Calculated properties

compound & case & functional & remark & adsorption energy penalty vs. the clean surface (positive = weaker binding) [eV] \\
\hline
CH$_{3}$-precovered Mo(110) (7.1 CH$_{3}$ per nm²) with adsorbed MoOCl$_{4}$ & supercell area of 1.12 nm² & r2SCAN+rVV10//rev-vdW-DF2 & the same calculation in rev-vdW-DF2 missed its lab check on clean surfaces; the layer rearranges into a higher form than its reference, and a lower one may exist; an adsorbed state may be short-lived; it may split as it lands & 3.13 \\
atomic N adsorbed on Ru(0001) precovered with 1.3 PhEt per nm² & 1.59 nm² cell, PhEt: ethylbenzene & rev-vdW-DF2 & this method missed its lab check on clean surfaces; the clean surface's cell may differ in width & -0.02 \\